{"formula": "KSnAsS5", "sg": "Pbam", "xc": "r2SCAN+rVV10", "modulus of rigidity [GPa]": 8.6, "tensile modulus [GPa]": 22.8, "lateral contraction ratio ν": 0.32, "D_calc [g/cm3]": 3.13, "bulk modulus [GPa]": 20.6, "universal elastic anisotropy (AU)": 3.9}
{"formula": "Y₅Cu₃", "sg": "#123", "xc": "DFT-r2SCAN", "V/N [Å^3/atom]": 24.2}
{"formula": "Hg5SeS4", "sg": "P3m1", "xc": "r2SCAN+rVV10", "bulk modulus K [GPa]": 59}
{"formula": "Mg4PdIn3", "sg": "P4/mmm", "xc": "DFT-r2SCAN", "σ_abs/V for a small spherical nanoparticle in water at λ = 400–700 nm [μm²/μm³]": 9.2, "σ_abs/V for a small spherical nanoparticle in water at λ = 700–1350 nm [μm²/μm³]": 1.6}
{"formula": "AgPS₂", "sg": "#15", "xc": "DFT-r2SCAN", "splitting of the top two valence bands [eV]": 0.13}
{"formula": "Ti2TaS6", "sg": "P-31m", "xc": "r2SCAN+rVV10", "position of the reflectivity dip [nm]": 400, "reflectance at the local minimum of the reflection spectrum [%]": 21}
{"formula": "V₂GaC", "sg": "#160", "xc": "DFT-r2SCAN", "imaginary dielectric function ε2 (interband only) at 0.5 eV": 37, "imaginary dielectric function ε2 (interband only) at 0.75 eV": 24, "imaginary dielectric function ε2 (interband only) at 1 eV": 21, "imaginary dielectric function ε2 (interband only) at 1.25 eV": 21, "imaginary dielectric function ε2 (interband only) at 1.5 eV": 23, "imaginary dielectric function ε2 (interband only) at 2 eV": 17}
{"formula": "Hf₂CAs", "sg": "#194", "xc": "DFT-r2SCAN", "mean ε2 over 800–2500 nm (interband only, no Drude term)": 8.4}
{"formula": "Mg₂TeSe", "sg": "#122", "xc": "r2SCAN+rVV10", "V/N [Å^3/atom]": 29.5}
{"formula": "AcMgOsO₆", "sg": "#149", "case": "189Os Mössbauer spectroscopy", "xc": "DFT-r2SCAN", "Os Mössbauer isomer shift with respect to the ¹⁸⁹Ir source [mm/s]": -1.88}
{"formula": "Ba₃Sr₂LaTe₆", "sg": "#12", "xc": "r2SCAN+rVV10", "elastic constant C44 [GPa]": 41.1, "elastic constant C55 [GPa]": 18.0, "elastic constant C66 [GPa]": 15.0, "elastic constant C15 [GPa]": 11.3, "elastic constant C25 [GPa]": -6.7, "elastic constant C35 [GPa]": -5.8}
{"formula": "Sc₂Zn₁₆In", "sg": "#160", "xc": "DFT-r2SCAN", "In 5p PDOS per atom integrated over occupied states": 3.6, "In 5p-band center vs. EF (occupied states) [eV]": -3.79}
{"formula": "Li₂Pb₃PaS₆", "sg": "#12", "xc": "DFT-r2SCAN", "computed bandgap [eV]": 0.71}
{"formula": "Mg7Al10", "sg": "R-3m", "xc": "DFT-r2SCAN", "ΔEf [eV per atom]": 0.07}
{"formula": "Li3Mn2CrO6", "sg": "C2/m", "xc": "r2SCAN+U", "computed bandgap [eV]": 0.92}
{"formula": "Ba₂MnSe₂F₂", "sg": "#115", "xc": "DFT-r2SCAN", "modulus of rigidity [GPa]": 25.7, "tensile modulus [GPa]": 65.8, "lateral contraction ratio ν": 0.28, "D_calc [g/cm3]": 5.17, "bulk modulus [GPa]": 49.5, "universal elastic anisotropy (AU)": 0.73}